At the r2SCAN+rVV10//rev-vdW-DF2 level, the conversion of adsorbed CHC to adsorbed CH plus an adsorbed C atom on the (131) surface of C54-type TiSi2 (Si/Ti-terminated, a < b < c) (remark: not checked against measurements; the surface itself rearranges) shows a ΔE of reaction with adsorbates at infinite separation of -0.07 eV.